Computed values

Within DFT-LDA, HfN (P63/mmc) is found to have a density of states within about 0.2 eV of the Fermi level of 0.348 states/eV per atom and a mean Fermi velocity of 5.808 10⁵ m/s. AgCu4NiSn2 (Pm) (+1.6% biaxial strain in the (010) plane) was studied in r2SCAN meta-GGA, where its density of states within about 0.2 eV of the Fermi level equals 0.330 states/eV per atom, its energy relative to the unstrained cell equals 2.982 meV/atom and its mean in-plane stress, positive in tension equals 2.249 GPa. Within DFT (PBEsol), Al2Ga2N3As (Pm) (ε_[100] = +2%, uniaxial) is found to have a density of states within about 0.2 eV of the Fermi level of 0.070 states/eV per atom, an energy relative to the unstrained cell of 3.554 meV/atom and a uniaxial stress, positive in tension of 4.320 GPa. Within DFT-LDA, S (Pm-3m) is found to have a density of states within about 0.2 eV of the Fermi level of 0.467 states/eV per atom and a mean Fermi velocity of 14.72 10⁵ m/s. Ga3InP2Sb2 (R3m) (lattice fixed to that of InAl3P2Sb2) was studied in DFT (PBEsol) (remark: doubtful), where its density of states within about 0.2 eV of the Fermi level equals 0.032 states/eV per atom. Sr2CdFeO4 (I4/mmm) (-1.6% biaxial strain in the (100) plane) was studied in DFT (PBEsol), where its density of states within about 0.2 eV of the Fermi level equals 0.490 states/eV per atom, its spin polarisation near the Fermi level equals -64.28 %, its largest spin moment on one atom equals 2.493 μB, its energy relative to the unstrained cell equals 5.011 meV/atom and its mean in-plane stress, positive in tension equals -3.291 GPa. Within DFT (PBEsol), MoCoSi (P-62m) (at 3 GPa) is found to have a density of states within about 0.2 eV of the Fermi level of 1.027 states/eV per atom. SiHfCN (P4/mmm) was studied in RPBE, where its density of states within about 0.2 eV of the Fermi level equals 0.288 states/eV per atom and its mean Fermi velocity equals 7.795 10⁵ m/s. Within DFT (PBEsol), NaCu2 (Fd-3m) is found to have a density of states within about 0.2 eV of the Fermi level of 0.275 states/eV per atom, a shear modulus (Hill average) of 38.16 GPa, a Young's modulus (Hill average) of 97.11 GPa, an elastic constant C11 of 115.4 GPa, an elastic constant C12 of 48.99 GPa and an elastic constant C44 of 41.89 GPa. Within PW91, NiCo2Si6 (P-3m1) is found to have a density of states within about 0.2 eV of the Fermi level of 0.231 states/eV per atom. C54 TiSi2 ((010) biaxial strain, ε = -3%) was studied in r2SCAN meta-GGA, where its density of states within about 0.2 eV of the Fermi level equals 0.326 states/eV per atom, its energy relative to the unstrained cell equals 40.17 meV/atom and its mean in-plane stress, positive in tension equals -16.52 GPa. Within optB88-vdW, NbSSe (R3m) is found to have a density of states within about 0.2 eV of the Fermi level of 0.982 states/eV per atom and a mean Fermi velocity of 2.078 10⁵ m/s.